When GdB6 (Pm-3m) is calculated with vdW-DF-cx, the cell parameter a is 4.105 Å. In the lab, it shows a = 4.115 Å (CaB6 type).
We ran vdW-DF3-opt2 on Cr3Si-type Mo$_{3}$Al and found that its average volume per atom is 15.1 Å³/atom.